Within TASK, an N vacancy near the interface of Al2O3 on Al0.25Ga0.75N(0001) (6.1 Å into the Al0.25Ga0.75N from interface 2, the N face, (000-1), of Al0.25Ga0.75N against Al2O3, at a site bonded to 1 Al + 3 Ga) (remark: one site in one model; a metastable level in HSE06; the same calculation in HSE06 missed its lab check) is found to have an E_t − E_v (+3/+2), Al₀.₂₅Ga₀.₇₅N of 0.09 eV. Within hybrid DFT (HSE06), interstitial H near the interface of Si3N4 on the polar faces of Al0.25Ga0.75N (5.8 Å into the Al0.25Ga0.75N from interface 2, the N face, (000-1), of Al0.25Ga0.75N against Si3N4, bonded to 1 N at charge +1, bonded to 3 Al at charge -1) (remark: one site in one model; one charge is only metastable; the H stays a proton, with its electrons on the stack's own atoms; this method missed its lab check) is found to have an E_t − E_v (+1/0), Al₀.₂₅Ga₀.₇₅N of 4.66 eV, a thermodynamic transition level (+1/0), energy below the conduction band edge of Al₀.₂₅Ga₀.₇₅N of -0.94 eV, a (+1/0) charge transition level above the VBM of amorphous Si₃N₄ of 4.26 eV and an E_CBM(a-Si₃N₄) − ε(+1/0) of 0.18 eV. a Ga dangling bond (backed by three N) with Si in place of the Ga near the interface of SiO2 on the polar faces of Al0.25Ga0.75N (0.6 Å deep in Al₀.₂₅Ga₀.₇₅N, measured from interface 1, its cation face (0001) adjoining SiO₂) was studied in TASK (remark: one site in one model; its depth differs with its charge; the same calculation in HSE06 missed its lab check), where its E_t − E_v (+2/+1), Al₀.₂₅Ga₀.₇₅N equals 1.81 eV.